Calculated properties

We ran LAK on r²SCAN geometries on a Zn atom (bonded to 4 O at 1.93 to 2.02 Å) in amorphous In-Ga-Zn-O (In:Ga:Zn = 5:1:6) (melt-quench model no. 2, without defects) (remark: such values missed their lab check; a learned potential made the glass) and found that its C_Q (e²qQ/h) of ⁶⁷Zn is 18.8 MHz.